| formula | symmetry | system | theory | D(E) averaged from about 0.4 eV below to about 0.4 eV above EF [states/eV per atom] |
|---|---|---|---|---|
| Ir3NiSi2 | Pmc21, #26 | Ga dopant on a Si site (GaSi) (next to 9 Ir and 1 Ni), site fraction 1/8 | BEEF-vdW | 0.627 |